crystal	space group	system	method	remark	result
orthorhombic In12Ga4Ir2O15	Pnn2	O vacancy defect, 4c (0.2, 0.56, 0.23)	DD-RSH-CAM	further charges may be stable; By its imaginary polar vibration the perfect crystal would distort at 0 K, and these numbers are for the undistorted form	transition level above valence band (+2/0) 1.61 eV; transition level below conduction band (+2/0) 1.05 eV
orthorhombic Sr2LaTa3O11	Immm	(010) face, terminated by a half layer of O, with a half layer of O and Sr2LaTa3O3 beneath, from the bulk band edges	r²SCAN	-	electron affinity 3.81 eV
orpiment (As2S3)	P21/c	native S interstitial	HSE06	-	transition level above valence band (+2/0) 0.52 eV; transition level below conduction band (+2/0) 2.20 eV; transition level above valence band (0/-2) 2.14 eV; transition level below conduction band (0/-2) 0.58 eV
monoclinic La2Si3O9	C2/m	(001) face, terminated by a half layer of O, with 2 O and Si beneath, from the bulk band edges	HSE06	-	electron affinity 1.30 eV
triclinic C16H15NO3S2	P-1	O vacancy defect, Wyckoff 2i, at 0.31 0.59 0.28 in direct coordinates	r²SCAN+rVV10 with HSE06 band edges	-	zero phonon line (hole capture at charge -1) 2.87 eV; relaxation energy (hole capture at charge -1) 1.26 eV; mean phonon energy (hole capture at charge -1) 41 meV; lower bound on the Huang Rhys factor (hole capture at charge -1) 30.5; classical barrier to nonradiative capture (hole capture at charge -1) 0.52 eV; emission peak if radiative (hole capture at charge -1) 1.61 eV
tetragonal perovskite BaTiO3	-	(110) face, terminated by a half layer of O, with BaTiO beneath	r²SCAN	-	surface energy 1.16 J/m2
tetragonal ordered MgTe0.8S0.2	I-4m2	neutral Mg vacancy defect, Wyckoff position 4e at (0, 0, 0.39), Mg-rich limit	r²SCAN+rVV10	-	change of net moment 0.0 μB
monoclinic FeSn(PO4)2	P21/m	(010) face, terminated by 2 O, with FeSnP2O4 beneath	r²SCAN+U	-	moment within spheres of topmost atoms (Fe) 3.37 μB